## Sr17Ti14O45 (Pmm2)
r2SCAN+U results
density: 4.85 g/cm³
energy above competing phases: 39 meV/atom

## LuAsO3 (Pnma)
DFT-HSE06 results
computed band gap: 3.92 eV

## Ti2Nb2InSnB6 (P3m1)
r2SCAN, for its lowest face results
surface energy: 0.62 J/m²
work function: 4.50 eV

## Ba2CaB2N4 (R-3m), (11-23) surface
DFT-r2SCAN results
remark: may be polar
surface energy: 1.04 J/m²

## MgAu2SnO4 (Pnnm)
DFT-HSE06 results
net moment: 0.00 μB per atom

## Co6O7 (R-3m)
r2SCAN+U+rVV10 results
energy of formation: -1.06 eV per atom

## Zn8(NH2)3(OH)2F11 (Pm)
DFT-HSE06 results
computed least direct gap: 4.87 eV
density: 3.69 g/cm³
energy above competing phases: 19 meV/atom

## Hf18C14Bi6NI (P31m)
DFT-r2SCAN results
net moment: 0.00 μB per atom

## (110) Li7Ag32AuF40 surface (P4)
DFT-r2SCAN results
surface energy: 0.46 J/m²

## SnB6 (P-3m1)
DFT-r2SCAN results
volume: 11.7 Å³ per atom

## (100) CaIn2Se4 surface (Pnma)
r2SCAN+rVV10 results
surface energy: 0.53 J/m²

## NiTe (P4/nmm)
DFT-PBEsol results
shear modulus: 29 GPa
Young's modulus: 73 GPa

## Cd4Te2SeS (I-42m)
DFT-HSE06 results
computed least direct gap: 1.38 eV
computed band gap with spin-orbit coupling: 1.14 eV

## ZrAl2Ge (Pmma), (101) surface
DFT-r2SCAN results
work function: 4.36 eV

## BaSi2S5 (Fd-3m)
DFT-HSE06 results
computed band gap: 3.71 eV

## Ga3BAs4 (I-42m)
DFT-r2SCAN results
shear modulus: 60 GPa
Young's modulus: 145 GPa

## double perovskite Sr2AlTaO6 (Fm-3m), (100) surface
DFT-r2SCAN results
adsorption energy of whole H2 in r2SCAN: -0.14 eV

## LiMg2GaTe4 (Pmn2_1)
r2SCAN+rVV10 results
shear modulus: 13 GPa
Young's modulus: 35 GPa

## Lu2HfO4Se (R-3m)
DD-r2SCANH with spin-orbit coupling results
excess of the least direct gap over the band gap by DD-r2SCANH: 0.00 eV

## MoGaAl (I41/amd)
DFT-HSE06 results
net moment: 0.00 μB per atom

## Rb2Ba2HfNb2O10 (Cmcm)
DFT-r2SCAN results
energy of formation: -3.08 eV per atom

## YNi5Si2 (Immm)
DFT-r2SCAN results
energy of formation: -0.59 eV per atom

## (10-13) GeSiTe3 surface (P-31m)
r2SCAN+rVV10 results
surface energy: 0.26 J/m²

## CsRh3PtGe3 (Cmme)
DFT-r2SCAN results
volume: 21.4 Å³ per atom

## Ta2OsAl3 (P6_3/mmc)
DFT-r2SCAN results
net moment: 0.00 μB per atom

## Zn2SnGe2O8 (C2/c)
DFT-r2SCAN results
net moment: 0.00 μB per atom

## RbKTi4W10Bi2 (P4mm), ISPIN = 1
r2SCAN+rVV10 results
energy of formation: -0.10 eV per atom

## BaPtTe2 (Cmcm)
r2SCAN+rVV10 results
density: 7.33 g/cm³
energy above competing phases: 188 meV/atom
cohesive energy: 4.39 eV/atom

## WRe3C2 (Pmn2_1)
DFT-r2SCAN results
density: 18.09 g/cm³
cohesive energy: 7.69 eV/atom
states at Fermi level: 0.275 per eV per atom

## CaGe(BO3)2 (R-3c)
DFT-r2SCAN results
net moment: 0.00 μB per atom

## Nd2As3Se2 (C2/m)
r2SCAN+rVV10 results
energy of formation: -1.39 eV per atom

## RbNb16Si4Te16 (P4/m)
r2SCAN+rVV10 results
mean surface energy of the equilibrium shape: 0.19 J/m²
share of the equilibrium shape on its main form of face: 68 %
flatness of the equilibrium shape: 1
elongation of the equilibrium shape: 8.93
sphericity of the equilibrium shape: 0.60
formation energy of a 5 nm particle: -0.676 eV per atom